| formula | space group | method | remark | net magnetization [μ_B/atom] |
|---|---|---|---|---|
| RuBa3O6 | P21/c, monoclinic | r2SCAN | the magnetic order is undecided | 0.20 |
| AlGaSb2 | P-4m2, tetragonal | r²SCAN+rVV10 | - | 0.00 |
| Co20V3B6 | Fm-3m, cubic | r2SCAN | - | 0.74 |
| Sn3Pd2 | P63/mmc, hexagonal | r2SCAN | - | 0.00 |
| Tc2VTi | Fm-3m, cubic | r2SCAN | - | 0.00 |
| IrAc2Br | R-3m, rhombohedral | r2SCAN | - | 0.00 |
| Ti4FeBiPb4O15 | Cmm2, orthorhombic | r²SCAN+U | - | 0.00 |
| V2CeSrO8 | I-4m2, tetragonal | r²SCAN+U+rVV10 | - | 0.00 |
| Ga2Cu3Sr | Cmcm, orthorhombic | r2SCAN | - | 0.00 |
| AlCd2CuTe4 | I-42m, tetragonal | r²SCAN+rVV10 | - | 0.00 |
| Ca3(BO3)As | P63/mmc | r²SCAN+rVV10 | - | 0.00 |
| BaMg2Se3 | Immm | r²SCAN+rVV10 | - | 0.00 |
| Nd2Os2Ga | Immm | r2SCAN | 4f moments left out | 0.00 |
| V5Ti | P-1, triclinic | r2SCAN | - | 0.00 |
| Pb3GeTe4 | Pm-3m | r²SCAN+rVV10 | - | 0.00 |
| Co2YH6 | P6/mmm, hexagonal | r2SCAN | - | 0.00 |
| VRb2O3 | Cmce, orthorhombic | HSE06 | - | 0.00 |
| AlYCaO4 | Aem2, orthorhombic | r2SCAN | - | 0.00 |
| ScLa3O6 | Ia-3, cubic | r2SCAN | - | 0.00 |
| Sc2MgS4 thiospinel | - | r²SCAN+rVV10 | - | 0.00 |
| MnLi3SbO6 | C2, monoclinic | r²SCAN+U | - | 0.00 |
| ZnSr3As2O9 | P-3m1, trigonal | r2SCAN | - | 0.00 |
| VTiO4 | C2221, orthorhombic | HSE06 | - | 0.17 |
| V3Na3O8 | P-3m1, trigonal | r2SCAN | the magnetic order is undecided | 0.00 |
| Bi10Se3 | R-3m | r²SCAN+rVV10 | - | 0.00 |
| B2 NiMn | - | r2SCAN | - | 2.40 |
| Zr2SbP | P63/mmc, hexagonal | r2SCAN | - | 0.00 |
| LiBeAs | P4/nmm | r²SCAN+rVV10 | - | 0.00 |
| BiZnRb | P63/mmc, hexagonal | MS2 | - | 0.00 |
| ScGeSe3 | Cmc21, orthorhombic | r2SCAN | - | 0.00 |
| Cu2SiS3 | Cmc21 | r2SCAN | - | 0.00 |
| PbTlSe2 | Pmmn, orthorhombic | r²SCAN+rVV10 | - | 0.00 |